a free-standing (111) film of 2 cation layers cut from monoclinic (P21/c) ZrO2, with 4 H2O taken up on each face per 49 Å² cell
functional: HSE06 on r2SCAN+rVV10 geometries
remark: not checked against measurements
excess energy over the bulk monoclinic (P21/c) polymorph and free H2O molecules at 0 K: -60.0 meV per cation